First-principles data

r2SCAN+rVV10 gives tetragonal TiSn₂O₄ (#135) a density-of-states mass of the electrons of 1.93 mₑ, a density-of-states mass of the holes of 2.77 mₑ, an electrons' least distance to the next band, among the states near their edge of 0.03 eV, an electron mass in the lightest direction of 1.06 mₑ, an electron mass in the heaviest direction of 3.73 mₑ and a distance from the electrons' edge to the other spin's of 0.00 eV.
r2SCAN predicts that BaReN3 (C2/c) has a density-of-states mass of the electrons of 2.68 mₑ, a density-of-states mass of the holes of 6.21 mₑ, an electrons' least distance to the next band, among the states near their edge of 0.08 eV, an electron mass in the lightest direction of 1.64 mₑ, an electron mass in the heaviest direction of 5.91 mₑ and a distance from the electrons' edge to the other spin's of 0.00 eV.
r2SCAN gives trigonal ordered Sn₀.₂₅Si₀.₇₅O₂ (#154) a density-of-states mass of the electrons of 0.70 mₑ, a density-of-states mass of the holes of 10.53 mₑ, an electrons' least distance to the next band, among the states near their edge of 0.87 eV, an electron mass in the lightest direction of 0.66 mₑ, an electron mass in the heaviest direction of 0.76 mₑ and a distance from the electrons' edge to the other spin's of 0.00 eV.
r2SCAN gives RuSb12O20 (I23) a density-of-states mass of the electrons of 6.95 mₑ, a density-of-states mass of the holes of 9.49 mₑ, an electrons' least distance to the next band, among the states near their edge of 0.00 eV, an electron mass in the lightest direction of 5.25 mₑ, an electron mass in the heaviest direction of 5.25 mₑ and a distance from the electrons' edge to the other spin's of 0.00 eV.
r2SCAN+rVV10 gives ε-diindium trisulfide a density-of-states mass of the electrons of 0.11 mₑ, a density-of-states mass of the holes of 3.34 mₑ, an electrons' least distance to the next band, among the states near their edge of 1.54 eV, an electron mass in the lightest direction of 0.11 mₑ, an electron mass in the heaviest direction of 0.11 mₑ and a distance from the electrons' edge to the other spin's of 0.00 eV.
r2SCAN gives monocalcium silicate-walstromite a density-of-states mass of the electrons of 0.50 mₑ, a density-of-states mass of the holes of 7.72 mₑ, an electrons' least distance to the next band, among the states near their edge of 1.09 eV, an electron mass in the lightest direction of 0.48 mₑ, an electron mass in the heaviest direction of 0.55 mₑ and a distance from the electrons' edge to the other spin's of 0.00 eV.
r2SCAN, without spin-orbit coupling, at 300 K predicts that Li2SbF5 (Cm) has a density-of-states mass of the electrons of 1.76 mₑ and a density-of-states mass of the holes of 4.27 mₑ.
r2SCAN gives apatite-type Sr₅(AsO₄)₃F a density-of-states mass of the electrons of 0.47 mₑ, a density-of-states mass of the holes of 12.22 mₑ, an electrons' least distance to the next band, among the states near their edge of 1.49 eV, an electron mass in the lightest direction of 0.46 mₑ, an electron mass in the heaviest direction of 0.50 mₑ and a distance from the electrons' edge to the other spin's of 0.00 eV.
r2SCAN predicts that SrAu2GeSe4 (I222) has a density-of-states mass of the electrons of 0.52 mₑ, a density-of-states mass of the holes of 0.80 mₑ, an electrons' least distance to the next band, among the states near their edge of 1.48 eV, an electron mass in the lightest direction of 0.43 mₑ, an electron mass in the heaviest direction of 0.58 mₑ and a distance from the electrons' edge to the other spin's of 0.00 eV.
a calculation of effective masses (r2SCAN on HSE06's structure, without spin-orbit coupling) gives orthorhombic indium(I) tetraiodoindate(III) (#52) a density-of-states mass of the electrons of 0.63 mₑ, a density-of-states mass of the holes of 6.99 mₑ, a mean hole mass of 5.09 mₑ, an electrons' least distance to the next band, among the states near their edge of 0.06 eV, an electron mass in the lightest direction of 0.54 mₑ and an electron mass in the heaviest direction of 0.75 mₑ.
r2SCAN+rVV10 gives ZrMo2O8 (C2/c) a density-of-states mass of the electrons of 2.16 mₑ, a density-of-states mass of the holes of 6.04 mₑ, an electrons' least distance to the next band, among the states near their edge of 0.12 eV, an electron mass in the lightest direction of 1.26 mₑ, an electron mass in the heaviest direction of 3.32 mₑ and a distance from the electrons' edge to the other spin's of 0.00 eV.
a calculation of effective masses (r2SCAN on HSE06's structure, without spin-orbit coupling) predicts that monoclinic K₂Nb₃Br₉ (#12) has a density-of-states mass of the electrons of 10.53 mₑ, a density-of-states mass of the holes of 7.00 mₑ, a mean hole mass of 9.66 mₑ, an electrons' least distance to the next band, among the states near their edge of 0.00 eV, an electron mass in the lightest direction of 13.51 mₑ and an electron mass in the heaviest direction of 23.88 mₑ.
a calculation of effective masses (r2SCAN on HSE06's structure, without spin-orbit coupling) gives triclinic tetrasodium silicate (#2) a density-of-states mass of the electrons of 0.48 mₑ, a density-of-states mass of the holes of 18.50 mₑ, a mean hole mass of 20.62 mₑ, an electrons' least distance to the next band, among the states near their edge of 1.79 eV, an electron mass in the lightest direction of 0.47 mₑ and an electron mass in the heaviest direction of 0.50 mₑ.
a calculation of effective masses (r2SCAN on HSE06's structure, without spin-orbit coupling) gives tetragonal CdGaAlSe₄ (#82) a density-of-states mass of the electrons of 0.19 mₑ, a density-of-states mass of the holes of 3.77 mₑ, a mean hole mass of 1.35 mₑ, an electrons' least distance to the next band, among the states near their edge of 1.43 eV, an electron mass in the lightest direction of 0.17 mₑ and an electron mass in the heaviest direction of 0.27 mₑ.
r2SCAN+rVV10 gives hexagonal InAlSe₃ (#169) a density-of-states mass of the electrons of 0.98 mₑ, a density-of-states mass of the holes of 5.67 mₑ, an electrons' least distance to the next band, among the states near their edge of 0.08 eV, an electron mass in the lightest direction of 0.58 mₑ, an electron mass in the heaviest direction of 0.76 mₑ and a distance from the electrons' edge to the other spin's of 0.00 eV.
r2SCAN+rVV10 predicts that monoclinic KTlGeS₃ (#12) has a density-of-states mass of the electrons of 1.76 mₑ, a density-of-states mass of the holes of 2.74 mₑ, an electrons' least distance to the next band, among the states near their edge of 0.91 eV, an electron mass in the lightest direction of 0.66 mₑ, an electron mass in the heaviest direction of 3.10 mₑ and a distance from the electrons' edge to the other spin's of 0.00 eV.
r2SCAN+rVV10 predicts that monoclinic RbTlGeS₃ (#12) has a density-of-states mass of the electrons of 1.67 mₑ, a density-of-states mass of the holes of 2.65 mₑ, an electrons' least distance to the next band, among the states near their edge of 0.91 eV, an electron mass in the lightest direction of 0.79 mₑ, an electron mass in the heaviest direction of 2.44 mₑ and a distance from the electrons' edge to the other spin's of 0.00 eV.
a calculation of effective masses (r2SCAN on HSE06's structure, without spin-orbit coupling) predicts that orthorhombic ordered Ga₀.₅Al₀.₅N (#26) has a density-of-states mass of the electrons of 0.26 mₑ, a density-of-states mass of the holes of 2.31 mₑ, a mean hole mass of 1.58 mₑ, an electrons' least distance to the next band, among the states near their edge of 2.07 eV, an electron mass in the lightest direction of 0.26 mₑ and an electron mass in the heaviest direction of 0.28 mₑ.
r2SCAN+rVV10 predicts that cubic Cs₂NaSbBr₆ (#225) has a density-of-states mass of the electrons of 1.16 mₑ, a density-of-states mass of the holes of 6.93 mₑ, an electrons' least distance to the next band, among the states near their edge of 0.97 eV, an electron mass in the lightest direction of 0.46 mₑ, an electron mass in the heaviest direction of 0.46 mₑ and a distance from the electrons' edge to the other spin's of 0.00 eV.
a calculation of effective masses (r2SCAN on HSE06's structure, without spin-orbit coupling) predicts that orthorhombic ZrNbO₄F (#51) has a density-of-states mass of the electrons of 1.08 mₑ, a density-of-states mass of the holes of 3.54 mₑ, a mean hole mass of 2.33 mₑ, an electrons' least distance to the next band, among the states near their edge of 0.43 eV, an electron mass in the lightest direction of 0.28 mₑ and an electron mass in the heaviest direction of 11.48 mₑ.
r2SCAN+rVV10 predicts that hexagonal Sn₃WO₆ (#173) has a density-of-states mass of the electrons of 5.91 mₑ, a density-of-states mass of the holes of 6.56 mₑ, an electrons' least distance to the next band, among the states near their edge of 0.00 eV, an electron mass in the lightest direction of 0.97 mₑ, an electron mass in the heaviest direction of 2.51 mₑ and a distance from the electrons' edge to the other spin's of 0.00 eV.
r2SCAN+rVV10 predicts that tetragonal Tl₂CdGeTe₄ (#121) has a density-of-states mass of the electrons of 0.61 mₑ, a density-of-states mass of the holes of 0.58 mₑ, an electrons' least distance to the next band, among the states near their edge of 0.86 eV, an electron mass in the lightest direction of 0.23 mₑ, an electron mass in the heaviest direction of 0.24 mₑ and a distance from the electrons' edge to the other spin's of 0.00 eV.
a calculation of effective masses (r2SCAN on HSE06's structure, without spin-orbit coupling) predicts that MgSnP2 (I-42d) has a density-of-states mass of the electrons of 0.18 mₑ, a density-of-states mass of the holes of 0.79 mₑ, a mean hole mass of 0.62 mₑ, an electrons' least distance to the next band, among the states near their edge of 0.12 eV, an electron mass in the lightest direction of 0.19 mₑ and an electron mass in the heaviest direction of 0.19 mₑ.
a calculation of effective masses (r2SCAN on HSE06's structure, without spin-orbit coupling) gives tetragonal K₂MgSiTe₄ (#121) a density-of-states mass of the electrons of 0.43 mₑ, a density-of-states mass of the holes of 1.19 mₑ, a mean hole mass of 1.01 mₑ, an electrons' least distance to the next band, among the states near their edge of 1.91 eV, an electron mass in the lightest direction of 0.43 mₑ and an electron mass in the heaviest direction of 0.46 mₑ.
r2SCAN predicts that MgSn2O5 (Cmcm) has a density-of-states mass of the electrons of 0.30 mₑ, a density-of-states mass of the holes of 5.58 mₑ, an electrons' least distance to the next band, among the states near their edge of 1.95 eV, an electron mass in the lightest direction of 0.30 mₑ, an electron mass in the heaviest direction of 0.32 mₑ and a distance from the electrons' edge to the other spin's of 0.00 eV.
a calculation of effective masses (r2SCAN on HSE06's structure, without spin-orbit coupling) gives cubic aluminium nitride (#216) a density-of-states mass of the electrons of 0.80 mₑ, a density-of-states mass of the holes of 8.55 mₑ, a mean hole mass of 1.38 mₑ, an electron mass in the lightest direction of 0.38 mₑ, an electron mass in the heaviest direction of 0.38 mₑ and a distance from the electrons' edge to the other spin's of 0.00 eV.
r2SCAN gives orthorhombic perovskite strontium hafnium oxide (#62) a density-of-states mass of the electrons of 0.88 mₑ, a density-of-states mass of the holes of 9.93 mₑ, an electrons' least distance to the next band, among the states near their edge of 0.01 eV, an electron mass in the lightest direction of 0.52 mₑ, an electron mass in the heaviest direction of 0.93 mₑ and a distance from the electrons' edge to the other spin's of 0.00 eV.
a calculation of effective masses (r2SCAN on HSE06's structure, without spin-orbit coupling) gives triclinic Zr₇O₁₁N₂ (#1) a density-of-states mass of the electrons of 8.91 mₑ, a density-of-states mass of the holes of 7.34 mₑ, a mean hole mass of 8.42 mₑ, an electrons' least distance to the next band, among the states near their edge of 0.01 eV, an electron mass in the lightest direction of 6.37 mₑ and an electron mass in the heaviest direction of 13.02 mₑ.
r2SCAN+U+rVV10, without spin-orbit coupling, at 300 K gives MgTiF6 (R-3) (remark: or more) a density-of-states mass of the electrons of 50.00 mₑ.
a calculation of effective masses (r2SCAN on HSE06's structure, without spin-orbit coupling) predicts that Na4P2S6 (C2/m) has a density-of-states mass of the electrons of 0.73 mₑ, a density-of-states mass of the holes of 3.02 mₑ, a mean hole mass of 1.80 mₑ, an electrons' least distance to the next band, among the states near their edge of 0.69 eV, an electron mass in the lightest direction of 0.49 mₑ and an electron mass in the heaviest direction of 1.79 mₑ.
r2SCAN predicts that monoclinic CaMoN₃ (#12) has a density-of-states mass of the electrons of 5.75 mₑ, a density-of-states mass of the holes of 11.71 mₑ, an electrons' least distance to the next band, among the states near their edge of 0.63 eV, an electron mass in the lightest direction of 2.06 mₑ, an electron mass in the heaviest direction of 6.78 mₑ and a distance from the electrons' edge to the other spin's of 0.00 eV.
r2SCAN gives cubic zinc telluride (#216) a density-of-states mass of the electrons of 0.12 mₑ, a density-of-states mass of the holes of 1.57 mₑ, an electrons' least distance to the next band, among the states near their edge of 2.89 eV, an electron mass in the lightest direction of 0.12 mₑ, an electron mass in the heaviest direction of 0.12 mₑ and a distance from the electrons' edge to the other spin's of 0.00 eV. When it is measured, the electron mass is 0.12 m_e (average weighted mass).